laitakarite (Bi₄SSe₂)
functional: Meep, on r²SCAN+D4
wire grid polarizer contrast ratio at 248 nm: 20.4 dB
optical transmission through the wire-grid polarizer (WGP) at 248 nm: 52 %

Ag₂IrSc₃ (space group Cmmm)
functional: Meep, on r²SCAN
wire grid polarizer contrast ratio at 248 nm: 28.1 dB
optical transmission through the wire-grid polarizer (WGP) at 248 nm: 45 %

MnO₆Ti₂Zn (space group R3)
functional: Meep, on r²SCAN+U with the gap of HSE06
wire grid polarizer contrast ratio at 248 nm: 10.1 dB
optical transmission through the wire-grid polarizer (WGP) at 248 nm: 69 %

Cr₃NaO₈ (space group C2/m)
functional: Meep, on r²SCAN+U with the gap of HSE06
wire grid polarizer contrast ratio at 248 nm: 26.9 dB
optical transmission through the wire-grid polarizer (WGP) at 248 nm: 48 %

Ba2AgTeO6 (space group I4/m)
functional: Meep, on r²SCAN with the gap of HSE06
wire grid polarizer contrast ratio at 248 nm: 6.5 dB
optical transmission through the wire-grid polarizer (WGP) at 248 nm: 73 %

LiLaNi (space group Cmcm)
functional: Meep, on r²SCAN
wire grid polarizer contrast ratio at 248 nm: 15.1 dB
optical transmission through the wire-grid polarizer (WGP) at 248 nm: 43 %

Ag₂CuFeO₄ (space group P2/m), gap: HSE06, wavelength: 248, period: 100, width: 30, height: 180
functional: Meep, on r²SCAN+U with the gap of HSE06
wire grid polarizer contrast ratio at 248 nm: 64.4 dB
optical transmission through the wire-grid polarizer (WGP) at 248 nm: 35 %

Ta4FeGa (space group P4/mcc)
functional: Meep, on r²SCAN
wire grid polarizer contrast ratio at 248 nm: 34.2 dB
optical transmission through the wire-grid polarizer (WGP) at 248 nm: 45 %

CuGaLaO₅Sr (space group Cc), gap: G0W0, wavelength: 248, period: 100, width: 30, height: 150
functional: Meep, on r²SCAN with the gap of VASP's G₀W₀@r²SCAN
wire grid polarizer contrast ratio at 248 nm: 3.8 dB
optical transmission through the wire-grid polarizer (WGP) at 248 nm: 84 %

A-site-ordered perovskite Cu₃Fe₄NdO₁₂
functional: Meep, on r²SCAN+U with the gap of HSE06
wire grid polarizer contrast ratio at 248 nm: 59.6 dB
optical transmission through the wire-grid polarizer (WGP) at 248 nm: 41 %

Cu₂LuO₄ (space group I4₁/a)
functional: Meep, on r²SCAN+U with the gap of HSE06
wire grid polarizer contrast ratio at 248 nm: 20.3 dB
optical transmission through the wire-grid polarizer (WGP) at 248 nm: 46 %

rock-salt NZr (space group Fm3̄m)
functional: Meep, on r²SCAN
wire grid polarizer contrast ratio at 248 nm: 17.7 dB
optical transmission through the wire-grid polarizer (WGP) at 248 nm: 56 %

Fe5Si2B (space group I4/mcm)
functional: Meep, on r²SCAN
wire grid polarizer contrast ratio at 248 nm: 33.6 dB
optical transmission through the wire-grid polarizer (WGP) at 248 nm: 44 %

Ga₃OTi₅ (space group P6₃/mcm), gap: HSE06, wavelength: 248, period: 100, width: 30, height: 150
functional: Meep, on PBEsol
wire grid polarizer contrast ratio at 248 nm: 30.0 dB
optical transmission through the wire-grid polarizer (WGP) at 248 nm: 44 %

ordered Hf₀.₇₅Zr₀.₂₅N (space group P6₃/mmc)
functional: Meep, on r²SCAN
wire grid polarizer contrast ratio at 248 nm: 20.2 dB
optical transmission through the wire-grid polarizer (WGP) at 248 nm: 53 %

hcp Y (space group P6₃/mmc)
functional: Meep, on r²SCAN
wire grid polarizer contrast ratio at 248 nm: 14.2 dB
optical transmission through the wire-grid polarizer (WGP) at 248 nm: 39 %

As₂MgO₄ (space group P4₂/mbc)
functional: Meep, on r²SCAN with the gap of HSE06
wire grid polarizer contrast ratio at 248 nm: 6.3 dB
optical transmission through the wire-grid polarizer (WGP) at 248 nm: 79 %

B₂La₅N₄O₂ (space group C2/m)
functional: Meep, on r²SCAN
wire grid polarizer contrast ratio at 248 nm: 21.1 dB
optical transmission through the wire-grid polarizer (WGP) at 248 nm: 52 %

MnPd12Bi3 (space group Im-3m), gap: HSE06, wavelength: 248, period: 100, width: 30, height: 150
functional: Meep, on r²SCAN
wire grid polarizer contrast ratio at 248 nm: 21.9 dB
optical transmission through the wire-grid polarizer (WGP) at 248 nm: 44 %

CN₃Nb₄ (space group R3̄m)
functional: Meep, on r²SCAN
wire grid polarizer contrast ratio at 248 nm: 50.0 dB
optical transmission through the wire-grid polarizer (WGP) at 248 nm: 42 %

AcHg₂O (space group P4/nmm)
functional: Meep, on r²SCAN
wire grid polarizer contrast ratio at 248 nm: 9.1 dB
optical transmission through the wire-grid polarizer (WGP) at 248 nm: 33 %

LaHg2Bi (space group P4/mmm)
functional: Meep, on r²SCAN
wire grid polarizer contrast ratio at 248 nm: 20.0 dB
optical transmission through the wire-grid polarizer (WGP) at 248 nm: 44 %

La₄N₅Zr (space group I4), gap: HSE06, wavelength: 248, period: 100, width: 30, height: 150
functional: an index that was given by hand
remark: with an index that was given by hand
wire grid polarizer contrast ratio at 248 nm: 34.8 dB
optical transmission through the wire-grid polarizer (WGP) at 248 nm: 45 %
thin-film refractive index (n) at λ = 248 nm: 2.53
imaginary refractive index k of the film at 248 nm: 1.38

VFe6Ge (space group P4/mmm)
functional: Meep, on r²SCAN
wire grid polarizer contrast ratio at 248 nm: 25.4 dB
optical transmission through the wire-grid polarizer (WGP) at 248 nm: 48 %

Pd2CuCd (space group P4/mmm)
functional: Meep, on r²SCAN
wire grid polarizer contrast ratio at 248 nm: 19.2 dB
optical transmission through the wire-grid polarizer (WGP) at 248 nm: 42 %

As₂Sc₃ (space group Pnma)
functional: Meep, on r²SCAN
wire grid polarizer contrast ratio at 248 nm: 32.0 dB
optical transmission through the wire-grid polarizer (WGP) at 248 nm: 44 %

La₆O₁₂Zr (space group R3̄)
functional: Meep, on r²SCAN
wire grid polarizer contrast ratio at 248 nm: 2.0 dB
optical transmission through the wire-grid polarizer (WGP) at 248 nm: 93 %

infinite-layer CaCuO₂, gap: G0W0, wavelength: 248, period: 100, width: 30, height: 150
functional: Meep, on r²SCAN with the gap of VASP's G₀W₀@r²SCAN
wire grid polarizer contrast ratio at 248 nm: 9.6 dB
optical transmission through the wire-grid polarizer (WGP) at 248 nm: 59 %

B₂Fe₅Ge (space group I4/mcm)
functional: Meep, on r²SCAN
wire grid polarizer contrast ratio at 248 nm: 31.2 dB
optical transmission through the wire-grid polarizer (WGP) at 248 nm: 44 %

Hg₈Pb₃ (space group P1̄)
functional: Meep, on r²SCAN
wire grid polarizer contrast ratio at 248 nm: 12.1 dB
optical transmission through the wire-grid polarizer (WGP) at 248 nm: 42 %

Cu₂MnTe₃ (space group P2₁/m)
functional: Meep, on r²SCAN
wire grid polarizer contrast ratio at 248 nm: 35.8 dB
optical transmission through the wire-grid polarizer (WGP) at 248 nm: 44 %

ordered ZnSe₀.₇₅S₀.₂₅ (space group Pmn2₁)
functional: Meep, on r²SCAN+rVV10 with the gap of HSE06
wire grid polarizer contrast ratio at 248 nm: 21.4 dB
optical transmission through the wire-grid polarizer (WGP) at 248 nm: 33 %